the reaction MoO2I* → MoO2* + I* on Mo(110) | harmonic transition-state theory on RPBE//rev-vdW-DF2 | log10 of the backward rate constant in s⁻¹ (300 °C, per site at unit coverages): 9.8
freestanding (100)-oriented film of TiO2 in the α-PbO2 structure (Pbcn, 5 cation layers thick), indexed on a 4.5 × 5.5 × 4.9 Å cell, bare | r²SCAN+rVV10 (remark: not checked against measurements; the k-mesh can miss a band edge) | electron affinity (from the bulk band edge, mean of both faces): 5.14 eV
monoclinic Ga2O3, N_O-V_O complex, charge +2, spin 1/2, on the O site with 4 Ga at a mean 2.01 Å and the O site with 3 Ga at a mean 1.87 Å, about C1 symmetry, nucleus: Ga with 4 O at 1.83 to 1.87 Å, 3.33 Å from the atom with the most spin | DD-PBE0 on HSE06 geometries (remark: the isotropic part lacks core polarization) | isotropic ⁶⁹Ga hyperfine coupling a: -7.18 MHz | axial ⁶⁹Ga hyperfine coupling b (A∥ = a + 2b): 0.43 MHz
D023 ZrAl3 in #139, averaged over orientations, single crystal with fully diffuse surfaces, D023 structure | r²SCAN + a Boltzmann size-effect model (remark: not checked against measurements; its bulk resistivity comes from a calculation that missed its lab check) | square-wire resistivity at 295 K (5 nm wide): 53.5 μΩ cm | square-wire resistivity at 295 K (10 nm wide): 32.2 μΩ cm | square-wire resistivity at 295 K (20 nm wide): 21.4 μΩ cm | square-wire resistivity at 295 K (50 nm wide): 14.8 μΩ cm